First-principles data

Crystal & System & Method & Remark & Onset of the O K-edge absorption (where the cross-section reaches 0.25 Mb) [eV] & Centroid of the O K-edge absorption (over 528 to 548 eV) [eV] & Peak energy of the O K-edge absorption (1st of 2 peaks) [eV] & Peak energy of the O K-edge absorption (2nd of 2 peaks) [eV] \\
\hline
amorphous InGaZnO4 & O atom (of a hydroxyl; neighbours Zn at 2.04 Å (which has 4 O), Zn at 2.09 Å (5 O), In at 2.15 Å (6 O); H at 0.987 Å; 0.99 Å from the defect) at interstitial H (charge +1; as a hydroxyl; nearest metals Zn at 2.4 Å, Zn at 2.5 Å, Zn at 2.6 Å, In at 2.7 Å and Zn at 2.9 Å), 1 eV broadening, energy scale calibrated to ZnO's measured peak & r²SCAN with a full core hole & such values missed their lab check; a learned potential made the glass; includes a lasting rearrangement of the glass & 533.76 & 539.49 & 536.7 & 539.0 \\